compound & case & theory & remark & result \\
\hline
reaction Ti(N(CH3)2)3Cp(g) + 1/2 [AlCl3]2(g) + 7/2 H2(g) → TiAl(s) + CpH(g) + 3 HN(CH3)2(g) + 3 HCl(g) & - & CCSD(T) with measured sublimation enthalpies and rev-vdW-DF2's formation energy of the solid & - & enthalpy of reaction at 298 K 5.49 eV \\
the gas-phase ion-pair formation e⁻ + Si(O)Me2 → Si(O)Me⁻ + CH3⁺ + e⁻ & - & B2GP-PLYP-D3(BJ)//ωB97X-D3(BJ) & not checked against measurements & thermochemical threshold at 0 K 11.52 eV \\
isolated neutral Mn–Sb diatomic system & vs. E$_{cm}$, classical scattering on the repulsive part of V(r), lowest state found & scalar-relativistic CCSD(T) & not checked against measurements & transport cross section at 100 eV 4.59 Å²; transport cross section at 300 eV 2.83 Å² \\
zinc blende Si$_{0.5}$Ge$_{0.5}$ & Rh incorporated on the Si sublattice, ordered-alloy cell, N↑ − N↓ equivalent to 0 μB with defect charge +1 and 1 μB with defect charge 0 & HISS & the same atoms are lower as another defect; this method missed its lab check & trap level E$_{t}$ − E$_{v}$ (+1/0) 0.58 eV; trap depth E$_{c}$ − E$_{t}$ (+1/0) 0.77 eV \\